When silica [No. 4] is calculated with DFT-HSE06, the calculated band gap is 7.40 eV. In the lab, SiO2 (phase not stated) shows a band gap of 9.0 eV (indirect). When hcp aluminum (+1.6% axial strain in the [0001] direction) is calculated with HSE12s, the calculated band gap is 0.00 eV. Measurements on unstrained Al (Fm-3m) find a band gap of 0 eV (a metal, no gap).